formula & case & functional & remark & 0 K thermochemical threshold energy [eV] \\
\hline
dissociative electron ionization of gaseous Co(allyl) to Co⁺, an allyl radical and 2 electrons & - & CCSD(T)//ωB97X-D3(BJ) & not checked against measurements & 9.56 \\
gas-phase dissociative electron attachment e⁻ + RuMeCl → RuMe + Cl⁻ & - & ωB97M-V//ωB97X-D3(BJ) & not checked against measurements; a ground state's spin is unsure & 0.07 \\
gas-phase electron–HfHCl$_2$ collision process yielding the HfHCl⁺ fragment ion, a neutral Cl atom and 2 free electrons & - & r²SCAN-D4//ωB97X-D3(BJ) & not checked against measurements & 12.66 \\
gas-phase dissociative electron attachment e⁻ + TeH(tBu) → TeH + tBu⁻ & - & r²SCAN-D4//ωB97X-D3(BJ) & not checked against measurements & 1.97 \\
gas-phase dissociative ionization e⁻ + Zr(NH2)2(NMe2)2 → Zr(NH2)(NMe2)2⁺ + NH2 + 2 e⁻ & - & B2GP-PLYP-D3(BJ)//ωB97X-D3(BJ) & not checked against measurements & 9.54 \\
gas-phase dissociative ionization e⁻ + MoMeF → MoMe + F⁺ + 2 e⁻ & - & PBE0-D3(BJ)//ωB97X-D3(BJ) & not checked against measurements & 22.46 \\
gas-phase ion-pair formation e⁻ + AlCl(OiPr) → Al(OiPr)⁺ + Cl⁻ + e⁻ & - & CCSD(T)//ωB97X-D3(BJ) & not checked against measurements & 7.99 \\
electron-induced ion-pair dissociation of gaseous W(C$_6$H$_6$)(CO)$_2$ into CO⁺ and W(C$_6$H$_6$)(CO)⁻ & - & B2GP-PLYP-D3(BJ)//ωB97X-D3(BJ) & not checked against measurements; a ground state's spin is unsure & 15.54 \\
gas-phase dissociative electron attachment e⁻ + Se(OEt) → Se + OEt⁻ & - & PBE0-D3(BJ)//ωB97X-D3(BJ) & not checked against measurements & 0.86 \\
Br⁺ fragment ion production via e⁻ + CHClBrI → CHClI + Br⁺ + 2e⁻ in the gas phase & - & r²SCAN-D4//ωB97X-D3(BJ) & - & 14.16 \\
the gas-phase dissociative ionization e⁻ + MoOCl(NH2) → MoOCl⁺ + NH2 + 2 e⁻ & - & B2GP-PLYP-D3(BJ)//ωB97X-D3(BJ) & not checked against measurements; a ground state's spin is unsure & 11.95 \\
gas-phase dissociative ionization e⁻ + BCl2(NMe2) → BCl2⁺ + NMe2 + 2 e⁻ & - & B2GP-PLYP-D3(BJ)//ωB97X-D3(BJ) & not checked against measurements & 12.65 \\
the gas-phase dissociative ionization e⁻ + SiMe3(StBu) → SiMe2(StBu) + CH3⁺ + 2 e⁻ & - & ωB97M-V//ωB97X-D3(BJ) & not checked against measurements & 13.63 \\
dissociation of an isolated InFBr$_2$ molecule into InBr$_2$ and F⁻ upon capture of a free electron & - & B2GP-PLYP-D3(BJ)//ωB97X-D3(BJ) & not checked against measurements & 1.03 \\
polar dissociation of an isolated Mo(O)HCl molecule by electron impact to isomerized MoHCl⁺ and O⁻ & - & CCSD(T)//ωB97X-D3(BJ) & not checked against measurements; some of this molecule's thresholds have a large triples correction & 13.51 \\
gas-phase dissociative ionization e⁻ + CH2C≡CH → CHCCH + H⁺ + 2 e⁻ & parent molecule: propargyl radical & PBE0-D3(BJ)//ωB97X-D3(BJ) & not checked against measurements & 17.59 \\
gas-phase dissociative electron attachment e⁻ + MoO(acac)2 → MoO(acac)⁻ + acac & acac: acetylacetonato & B2GP-PLYP-D3(BJ)//ωB97X-D3(BJ) & not checked against measurements & 3.69 \\
gas-phase ion-pair formation e⁻ + SbH2(OEt) → SbH2⁻ + OEt⁺ (rearranged) + e⁻ & - & ωB97M-V//ωB97X-D3(BJ) & not checked against measurements & 7.61 \\
the gas-phase ion-pair formation e⁻ + SnH2 → SnH⁺ + H⁻ + e⁻ & - & r²SCAN-D4//ωB97X-D3(BJ) & not checked against measurements & 9.31 \\
the gas-phase dissociative electron attachment e⁻ + tBu-dad → (CH3)3CNCHCHN + tBu⁻ & parent molecule: 1,4-di-tert-butyl-1,4-diazabutadiene & ωB97M-V//ωB97X-D3(BJ) & not checked against measurements & 3.31 \\
gas-phase dissociative ionization e⁻ + ZrCpH3 → ZrCpH2 + H⁺ + 2 e⁻ & - & ωB97M-V//ωB97X-D3(BJ) & not checked against measurements & 16.54 \\
gas-phase dissociative ionization e⁻ + RuCpCl(CO) → RuCl(CO) + Cp⁺ + 2 e⁻ & - & PBE0-D3(BJ)//ωB97X-D3(BJ) & not checked against measurements; a ground state's spin is unsure & 12.16 \\
the gas-phase dissociative ionization e⁻ + ZnEt2(NHMe2) → ZnEt(NHMe2)⁺ + C2H5 + 2 e⁻ & - & r²SCAN-D4//ωB97X-D3(BJ) & not checked against measurements & 7.42 \\
electron-induced ion-pair dissociation of gaseous Mo(CO)5(OH2) into CO⁺ and Mo(CO)4(OH2)⁻ & - & ωB97M-V//ωB97X-D3(BJ) & not checked against measurements & 14.55 \\
gas-phase ion-pair formation e⁻ + BMe2(AsH3) → BMe2⁻ + AsH3⁺ + e⁻ & - & ωB97M-V//ωB97X-D3(BJ) & not checked against measurements; the neutral has a lower form & 10.08 \\
dissociation of an isolated SnBr$_2$ molecule into SnBr and Br⁻ upon capture of a free electron & - & CCSD(T)//ωB97X-D3(BJ) & not checked against measurements & 0.03 \\
gas-phase dissociative ionization e⁻ + ScCl3(NCMe) → ScCl3 + MeCN⁺ + 2 e⁻ & NCMe: acetonitrile & ωB97M-V//ωB97X-D3(BJ) & not checked against measurements & 13.24 \\
gas-phase dissociative electron attachment e⁻ + AlCl2(NMe2) → AlCl2 + NMe2⁻ & - & CCSD(T)//ωB97X-D3(BJ) & not checked against measurements & 3.57 \\
the gas-phase dissociative electron attachment e⁻ + Ru(CO)(NH3) → Ru(NH3)⁻ (as loosely held pieces) + CO & - & PBE0-D3(BJ)//ωB97X-D3(BJ) & not checked against measurements & 2.32 \\
dissociation of an isolated IrF$_6$ molecule into IrF$_5$ and F⁻ upon capture of a free electron & - & B2GP-PLYP-D3(BJ)//ωB97X-D3(BJ) & not checked against measurements; includes a large, rough spin-orbit shift & -0.28 \\
electron-attachment-induced dissociation of gaseous ReS into S⁻ and a neutral rhenium atom & - & PBE0-D3(BJ)//ωB97X-D3(BJ) & not checked against measurements; a ground state's spin is unsure & 2.04 \\
gas-phase ion-pair formation e⁻ + SiMeI3 → SiI3⁻ + CH3⁺ + e⁻ & - & CCSD(T)//ωB97X-D3(BJ) & not checked against measurements & 10.17 \\